Calculated properties

We ran r²SCAN+rVV10 on an inhibitor layer of butanethiol (bound by BuSH → C4H9S* + ½ H2) on (2×1)-O/W(110) with 1/2 ML of O at 3-fold sites (supercell area 1.70 nm², surface density 0.6 molecules per nm²) and found that its fraction of the surface covered by the molecules' van der Waals spheres is 0.18, its diameter of the widest opening is 10.3 Å and its mean height of the molecules' top atoms above the surface is 3.7 Å. We ran r²SCAN+rVV10 on an inhibitor layer of aniline (bound by aniline → C6H6N* + H*, opening a bond of the surface) on Si0.5Ge0.5(100), with OH on each dimer's Si and H on its Ge, on alternate sides of the row (1.22 nm² cell, 0.8 molecules per nm²) (remark: this layer may not form) and found that its fraction of the surface covered by the molecules' van der Waals spheres is 0.25, its diameter of the widest opening is 8.8 Å and its mean height of the molecules' top atoms above the surface is 3.9 Å. We ran r²SCAN+rVV10 on an inhibitor layer of benzenethiol (bound by PhSH → C6H5S* + ½ H2) on bare Mo(110) (1.54 nm² cell, 0.7 molecules per nm²) and found that its fraction of the surface covered by the molecules' van der Waals spheres is 0.27, its diameter of the widest opening is 8.1 Å and its mean height of the molecules' top atoms above the surface is 2.8 Å. We ran r²SCAN+rVV10 on an inhibitor layer of (dimethylamino)dimethyl(3,3,3-trifluoropropyl)silane (bound by SiMe2(C2H4CF3)(NMe2) → SiC7H15NF3* + ½ H2) on TiN (100), bare (supercell area 1.78 nm², surface density 0.6 molecules per nm²) (remark: this layer may not form) and found that its fraction of the surface covered by the molecules' van der Waals spheres is 0.32, its diameter of the widest opening is 8.3 Å and its mean height of the molecules' top atoms above the surface is 5.5 Å. When a full inhibitor layer of butylphosphonic acid (bound by BuPO3H2 + OH* → PC4H10O3* + H2O) on disordered RuO2 layer on Ru(0001), with 3.8 OH per nm² (a model of ruthenium's native oxide) (1.57 nm² cell, 3.8 molecules per nm²) is calculated with r²SCAN+rVV10 (remark: one patch of a glass that a learned potential made; sensitive to the site; some protons have moved), the fraction of the surface covered by the molecules' van der Waals spheres is 0.95, the diameter of the widest opening is 1.2 Å and the mean height of the molecules' top atoms above the surface is 6.0 Å. We ran r²SCAN+rVV10 on an inhibitor layer of butanethiol (bound by BuSH → C4H9S* + ½ H2) on bare Ru(10-10) (0.92 nm² cell, 1.1 molecules per nm²) (remark: its electronic state is in doubt) and found that its fraction of the surface covered by the molecules' van der Waals spheres is 0.37, its diameter of the widest opening is 5.9 Å and its mean height of the molecules' top atoms above the surface is 3.9 Å. When an inhibitor layer of bis(dimethylamino)dimethylsilane (bound by SiMe2(NMe2)2 + H* → SiC4H12N* + C2H7N) on a-MoO3 surface (4.1 OH nm⁻²) representing the native oxide of molybdenum (supercell area 1.46 nm², surface density 0.7 molecules per nm²) is calculated with r²SCAN+rVV10 (remark: one patch of a glass that a learned potential made; this layer may not form), the fraction of the surface covered by the molecules' van der Waals spheres is 0.27, the diameter of the widest opening is 7.5 Å and the mean height of the molecules' top atoms above the surface is 3.0 Å.